Computed values

Task: estimate the r²SCAN with spin–orbit coupling result for LuAgSn (P-62m) (r2SCAN structure).
Answer: ballistic-limit conductance per cross-sectional area, current crossing the (0001) plane 0.131 ×10¹⁵ S/m², ballistic-limit conductance per cross-sectional area, current crossing the (10-10) plane 0.0814 ×10¹⁵ S/m², ballistic-limit conductance per cross-sectional area, current crossing the (11-20) plane 0.0788 ×10¹⁵ S/m² and ballistic-limit conductance per cross-sectional area, current crossing the (10-11) plane 0.121 ×10¹⁵ S/m²